Calculated properties

Cu12Au3Zn (space group P4/mmm) / r2SCAN / number of 3d electrons per copper atom in filled states 9.8 / band center ε_3d − EF of occupied Cu states -2.87 eV / number of 5d electrons per gold atom in filled states 9.7 / band center ε_5d − EF of occupied Au states -5.26 eV / number of 3d electrons per zinc atom in filled states 10 / band center ε_3d − EF of occupied Zn states -7.71 eV
Ca2AcPaSe6 (space group R3, No. 146) / r2SCAN+rVV10 / number of 6d electrons per actinium atom in filled states 1.8 / number of 5f electrons per actinium atom in filled states 0.5 / Ac 5f-band center vs. VBM (occupied states) -2.17 eV / number of 6d electrons per protactinium atom in filled states 2.7 / number of 5f electrons per protactinium atom in filled states 1.7 / Pa 5f-band center vs. VBM (occupied states) -0.76 eV